Simulation summary

1. amorphous InGaZnO4, O atom (neighbours Ga at 1.83 Å (which has 4 O), Zn at 2.00 Å (4 O), In at 2.05 Å (4 O)), defect-free, quenched sample 7, rearranged to a lower form, 1 eV broadening, energy scale calibrated to ZnO's measured peak: r²SCAN with half a core hole (remark: not checked against measurements; a learned potential made the glass) O K-edge absorption cross section at the 1st of 3 peaks 0.84 Mb, cross section at the 2nd of 3 maxima in the O K-edge NEXAFS 1.14 Mb, absolute height of the 3rd of 3 oxygen K-edge absorption peaks 0.45 Mb
2. amorphous In-Ga-Zn oxide (In:Ga:Zn = 5:1:6), O atom (neighbours Zn at 1.95 Å (which has 4 O), Zn at 1.98 Å (4 O), Zn at 1.99 Å (3 O), Zn at 2.00 Å (4 O); 2.34 Å from the defect) at an O vacancy (charge 0; the missing O was bonded to 1 In and 3 Zn; nearest metals In at 1.5 Å, Zn at 1.8 Å, Zn at 1.9 Å, Zn at 2.6 Å and Zn at 3.0 Å), 1 eV broadening, energy scale calibrated to ZnO's measured peak: r²SCAN with a full core hole (remark: not checked against measurements; a learned potential made the glass) O K-edge absorption cross section at the 1st of 2 peaks 1.20 Mb, cross section at the 2nd of 2 maxima in the O K-edge NEXAFS 0.43 Mb
3. amorphous multicomponent oxide with In, Ga and Zn cations in a mole ratio of 1:1:2, O atom (neighbours Ga at 1.83 Å (which has 4 O), Ga at 1.96 Å (5 O), Zn at 2.00 Å (4 O)), defect-free quenched configuration #1, spectral broadening 1 eV, measured ZnO peak used as the energy calibration standard: LAK with a full core hole on r²SCAN geometries (remark: not checked against measurements; a learned potential made the glass) O K-edge absorption cross section at the 1st of 3 peaks 1.17 Mb, cross section at the 2nd of 3 maxima in the O K-edge NEXAFS 0.66 Mb, absolute height of the 3rd of 3 oxygen K-edge absorption peaks 0.53 Mb
4. indium gallium oxide (amorphous, 3 In per 1 Ga), O atom (neighbours Ga at 1.80 Å (which has 4 O), In at 2.16 Å (6 O), In at 2.18 Å (5 O); 2.98 Å from the defect) at an O vacancy (charge +2; the missing O was bonded to 2 In and 1 Ga; nearest metals In at 2.5 Å, In at 2.6 Å, Ga at 2.9 Å, Ga at 3.1 Å and In at 3.5 Å), broadened by 1 eV, energy scale aligned to the experimental peak of ZnO: r²SCAN with a full core hole (remark: not checked against measurements; a learned potential made the glass) O K-edge absorption cross section at the 1st of 4 peaks 1.01 Mb, cross section at the 2nd of 4 maxima in the O K-edge NEXAFS 0.76 Mb, absolute height of the 3rd of 4 oxygen K-edge absorption peaks 0.72 Mb, oxygen K-edge X-ray absorption cross section at peak 4 of 4 0.74 Mb